Computed values

When Nb3WS3Se4Te (space group Cm, monoclinic) is calculated with MACE-MPA-0 (machine-learned potential) (remark: doubtful: it includes the strain energy of another functional's geometry), the W4S3Se4Te–Nb4S3Se4Te mixing energy (Cm endmembers as reference) is -13.77 meV atom⁻¹.